{"compound": "Ga8 S2 Se3 Te3", "space_group": "Pm", "system": "+2.25% shear deformation between [100] and [010]", "method": "PBE+D3(BJ)", "mean electron mass [m_e]": 0.14}
{"compound": "Ga1 In1 O6 Y2", "space_group": "R3", "system": "at 12 GPa", "method": "r²SCAN", "mean electron mass [m_e]": 0.38}
{"compound": "As3 Ga5 In1 P3", "space_group": "P3m1", "system": "at 3 GPa", "method": "r²SCAN", "mean electron mass [m_e]": 0.20}
{"compound": "ordered WS0.75Se1.25", "space_group": "P3m1", "system": "(0001) plane strained biaxially by +2%", "method": "LDA", "mean electron mass [m_e]": 0.48}
{"compound": "Rb2AgSbCl6", "space_group": "Fm-3m", "method": "r²SCAN", "mean electron mass [m_e]": 0.36}
{"compound": "O5 Sb1 Ta1", "space_group": "I4mm", "method": "GGA-PBE", "mean electron mass [m_e]": 0.84}
{"compound": "ordered Ge0.5Si0.5O2", "space_group": "I-4", "method": "MS2", "mean electron mass [m_e]": 0.53}
{"compound": "AlB5N6", "space_group": "P-62m", "system": "at 0.5 GPa", "method": "GFN1-xTB (tight binding)", "remark": "doubtful", "mean electron mass [m_e]": 1.19}
{"compound": "LiCH3Se3", "space_group": "Pna2_1", "method": "r2SCAN+D4", "mean electron mass [m_e]": 4.46}
{"compound": "Ba2H3NO6", "space_group": "P-62m", "method": "r²SCAN", "remark": "doubtful", "mean electron mass [m_e]": 3.60}
{"compound": "Mg2 O8 S1 Se1", "space_group": "Amm2", "method": "GGA-PBEsol", "mean electron mass [m_e]": 0.68}
{"compound": "Mo1 S2 Se2 W1", "space_group": "P-6m2", "system": "[1-100] axis strained by +1.5%, remaining dimensions unchanged", "method": "GFN1-xTB (tight binding)", "mean electron mass [m_e]": 0.57}
{"compound": "Al1 N1", "space_group": "P6_3/mmc", "system": "at 1.5 GPa", "method": "LDA (VWN)", "mean electron mass [m_e]": 0.28}
{"compound": "LuTaO4", "space_group": "P2/c", "method": "GGA-PBE", "remark": "doubtful", "mean electron mass [m_e]": 1.56}
{"compound": "Cu1 S3 Ta1", "space_group": "Pnma", "system": "+2.4% biaxial strain in (001), no Poisson relaxation", "method": "GGA-PBEsol", "mean electron mass [m_e]": 1.08}
{"compound": "Cl6 Cs2 Na1 Y1", "space_group": "Fm-3m", "method": "r²SCAN", "mean electron mass [m_e]": 1.45}
{"compound": "ordered Sc0.5In0.5N", "space_group": "R-3m", "method": "LDA", "mean electron mass [m_e]": 0.69}
{"compound": "Hf1 O6 Pb1 Sc2", "space_group": "R-3", "system": "at 3 GPa", "method": "GGA-PBE", "remark": "doubtful", "mean electron mass [m_e]": 0.78}
{"compound": "Al2 Ga1 O6 Sc1", "space_group": "R3", "system": "(0001) plane strained biaxially by -1.5%", "method": "AM05", "mean electron mass [m_e]": 0.47}
{"compound": "S1 Zn1", "space_group": "P6_3mc", "system": "(11-20) plane strained biaxially by +1.6%", "method": "GGA-PBEsol", "mean electron mass [m_e]": 0.16, "experimental value": "unstrained S1 Zn1 (hexagonal (C6v)): electron mass 0.28 m_e (single crystal)"}
{"compound": "Ga1 O8 P2 Sc1", "space_group": "P-4", "system": "(001) plane strained biaxially by +2%", "method": "GGA-PBEsol", "mean electron mass [m_e]": 0.72}
{"compound": "Al1 H1 O2", "system": "2D form, +1.2% in-plane uniaxial strain perpendicular to the shortest lattice vector", "method": "r2SCAN+D4", "remark": "doubtful: the differences between the cells may be largely numerical noise or rounding", "mean electron mass [m_e]": 0.68}
{"compound": "ordered MoS0.5Se1.5", "space_group": "P3m1", "system": "+2% biaxial strain in (0001), no Poisson relaxation", "method": "LDA", "mean electron mass [m_e]": 0.65}
{"compound": "Cl3 Li2 N3 Na1 Sc3", "space_group": "Cm", "system": "(010) plane strained biaxially by +2.4%", "method": "GGA-PBEsol", "remark": "doubtful", "mean electron mass [m_e]": 0.91}